Simulation summary

* TaMnP2 (P-3m1, trigonal): MACE-MPA-0 (machine-learned potential) elastic stiffness coefficient c44 159.2 GPa, Hill-averaged Poisson ratio 0.273, longitudinal acoustic velocity (polycrystalline average) 5.531 km/s, isotropic aggregate VS 3.093 km/s, Debye temperature derived from elastic moduli 425.1 K